First-principles data

1. amorphous SiO2 with 4.1 OH per nm², reaction O-[C4H12NSi]* + AlMe2(OiPr) → O-AlMe(OiPr)* + [C4H12NSi]Me (AlMe2(OiPr) = isopropoxodimethylaluminium) at a full inhibitor layer of bis(dimethylamino)dimethylsilane (bound by SiMe2(NMe2)2 + H* → SiC4H12N* + C2H7N; 2.1 per nm²), 1.45 nm² cell: r2SCAN+rVV10 (remark: one patch of a glass that a learned potential made; the slab has a lower form) qB(reacting O, TS) from Bader charge analysis -1.67 e, qB(reacting Si, TS) from Bader charge analysis 3.04 e, qB(reacting Al, TS) from Bader charge analysis 2.48 e, qB(reacting C, TS) from Bader charge analysis -0.81 e